DFT results

Compound  Symmetry  Case  Method  Remark  Result
zinc-blende SiC  -  gold dopant on a silicon site (Au(Si)), 3C polytype, charge +1, spin 1, about C1 symmetry, nucleus: C with 3 Si at 1.86 to 1.87 Å and 1 Au at 2.12 Å, with the most spin  r²SCAN on HSE06 geometries  the ground state is unsure; in a test radical the isotropic part was over 25% off the all-electron value  isotropic ¹³C hyperfine coupling constant 30.6 MHz; axial component b of the carbon-13 hyperfine tensor (A∥ = a + 2b) 17.2 MHz
C  Fd-3m  Be on C's site next to O on C's site, charge +1, spin 1/2, about Cs symmetry, nucleus: C with 4 C at 1.53 to 1.55 Å, 2.42 Å from the atom with the most spin  DD-PBE0 on HSE06 geometries  -  isotropic ¹³C hyperfine coupling constant 14.2 MHz; axial component b of the carbon-13 hyperfine tensor (A∥ = a + 2b) 4.83 MHz; net unpaired spin inside the atomic Voronoi polyhedron 0.034 electrons